DFT results

1. Ti3O5 (C2/m): r2SCAN+U shifted to the HSE06 gap refractive index at 589 nm (along b) 2.36, refractive index at 589 nm (at 29° from a) 2.99, refractive index at 589 nm (at 31° from c) 3.69 [experiment: refractive index 2.32 (at 589 nm, greatest principal value)]
2. BrSeSr (#64): r2SCAN+rVV10 mean Bader basin volume (Sr) 18.9 Å³, mean Bader basin volume (Se) 34.4 Å³, mean Bader basin volume (Br) 37.0 Å³
3. C<sub>13</sub>H<sub>15</sub>Cl<sub>4</sub>N<sub>3</sub>O<sub>2</sub>Sn (#2): r2SCAN+rVV10 computed least direct gap 2.54 eV, computed band gap with spin-orbit coupling 2.54 eV
4. NbZn<sub>6</sub>Zr<sub>2</sub> (#191): r²SCAN absorption of a small sphere in water (400 to 700 nm) 17 μm²/μm³, absorption of a small sphere in water (700 to 1350 nm) 5.1 μm²/μm³